First-principles data

compound & space group & theory & Debye temperature from elastic constants [K] \\
\hline
Fe3Co6Ni4Pd2 & Cm & MACE-MPA-0 (machine-learned potential) & 433.0 \\